{"formula": "trigonal Y3Sc2InN6", "sg": "P3m1, #156", "case": "(0001)-plane biaxial strain: +1%, cell clamped out of plane", "xc": "PBE", "mean electron effective mass [electron masses]": 0.33}
{"formula": "orthorhombic GeHf2O6", "sg": "C222, #21", "xc": "vdW-DF-C09", "mean electron effective mass [electron masses]": 0.62}
{"formula": "ScBO3", "sg": "R-3c", "case": "on the lattice of AlBO3", "xc": "PBEsol+U", "mean electron effective mass [electron masses]": 1.05}
{"formula": "monoclinic KH2PO3S", "sg": "Cm, #8", "case": "(010) in-plane biaxial strain of +1%", "xc": "PBEsol", "mean electron effective mass [electron masses]": 0.45}
{"formula": "monoclinic ordered Mg0.5Zn0.5SiO3", "sg": "C2/c, #15", "case": "[100]–[010] shear strain: +0.75%", "xc": "r²SCAN", "mean electron effective mass [electron masses]": 0.47}
{"formula": "orthorhombic LiAgH2O2", "sg": "Pma2, #28", "xc": "PBEsol", "mean electron effective mass [electron masses]": 1.08}
{"formula": "YScO3", "sg": "P2/m", "xc": "PBE", "mean electron effective mass [electron masses]": 1.19}
{"formula": "InAl3N4", "sg": "P3m1", "case": "at 8 GPa", "xc": "PBE+D4", "mean electron effective mass [electron masses]": 0.29}
{"formula": "trigonal Mg2Cd4S3Se3", "sg": "P3m1, #156", "case": "under an applied pressure of 2 GPa", "xc": "WC", "mean electron effective mass [electron masses]": 0.13}
{"formula": "α-alane (AlH3)", "case": "(0001) in-plane biaxial strain of -1.6%", "xc": "r²SCAN", "mean electron effective mass [electron masses]": 0.34}
{"formula": "monoclinic ordered Ge0.4Si0.6", "sg": "C2/m, #12", "case": "(001) in-plane biaxial strain of +1%", "xc": "GFN1-xTB (tight binding)", "remark": "doubtful: the gap is so narrow that the bands may be inverted", "mean electron effective mass [electron masses]": 0.29}
{"formula": "monoclinic ordered MoS1.75Se0.25", "sg": "Cm, #8", "xc": "GFN1-xTB (tight binding)", "remark": "doubtful: it relaxed to a cell whose proportions differ from the given one's by over 8%", "mean electron effective mass [electron masses]": 0.82}
{"formula": "Hf2SnSiO8", "sg": "I-4m2", "case": "-1.5% biaxial strain in the (110) plane", "xc": "PBEsol", "mean electron effective mass [electron masses]": 0.54}
{"formula": "orthorhombic Li3TaO4", "sg": "Pmn2_1, #31", "case": "+1% uniaxial deformation along [001], cell otherwise fixed", "xc": "r²SCAN", "mean electron effective mass [electron masses]": 0.69}
{"formula": "rhombohedral ordered AlP0.5As0.5", "sg": "R3m, #160", "xc": "r²SCAN", "mean electron effective mass [electron masses]": 0.33}
{"formula": "orthorhombic ordered Sn0.5Ge0.5N", "sg": "Ima2, #46", "case": "(001) in-plane biaxial strain of -0.5%", "xc": "PBE", "remark": "doubtful: the differences between the cells may be largely numerical noise or rounding", "mean electron effective mass [electron masses]": 0.26}
{"formula": "monoclinic ordered AlP0.875Sb0.125", "sg": "Cm, #8", "xc": "PBE", "remark": "doubtful", "mean electron effective mass [electron masses]": 0.34}
{"formula": "Li2HfWO6", "sg": "R3", "case": "-4.5% uniaxial strain along [0001]", "xc": "PW91", "remark": "doubtful", "mean electron effective mass [electron masses]": 1.17}
{"formula": "monoclinic LuScTa2O8", "sg": "Cm, #8", "case": "-3% uniaxial deformation along [100], cell otherwise fixed", "xc": "r²SCAN", "mean electron effective mass [electron masses]": 0.94}
{"formula": "Zn4S3Te", "sg": "Cm", "case": "at 4 GPa", "xc": "PBE+D3(BJ)", "mean electron effective mass [electron masses]": 0.17}
{"formula": "ilmenite-type LiAsO3", "sg": "R-3", "xc": "r²SCAN", "mean electron effective mass [electron masses]": 0.54}
{"formula": "trigonal ordered Mg0.5Cd0.5Te", "sg": "P3m1, #156", "case": "under an applied pressure of 2 GPa", "xc": "optB88-vdW", "mean electron effective mass [electron masses]": 0.12}
{"formula": "trigonal TiGeSi2O8", "sg": "P3m1, #156", "case": "under an applied pressure of 5 GPa", "xc": "PBEsol", "mean electron effective mass [electron masses]": 4.48}
{"formula": "orthorhombic ordered Ti0.5Zr0.5O2", "sg": "Pmmn, #59", "case": "lattice fixed to that of HfZrO4", "xc": "LDA", "remark": "doubtful", "mean electron effective mass [electron masses]": 0.87}